According to PBEsol, a (010)-oriented slab of Ga2PSb (~7 Å slab cut parallel to {11-20} of the hexagonal parent structure, with Al occupying the outermost Ga sites) has a work function of 4.5 eV.
At the HSE06 level, the (110) face of Fe2Ir3Zn in P4/mmm, no. 123 (5.7 Å thick) (remark: doubtful) shows a work function of 5.0 eV.
At the r2SCAN level, the (11-20) surface of BaHfP2 in R-3m (5.8 Å film) shows a work function of 3.3 eV.
According to r2SCAN, the (11-20) surface of Co2PdNi4 in R3m (6.3 Å film) has a work function of 4.4 eV.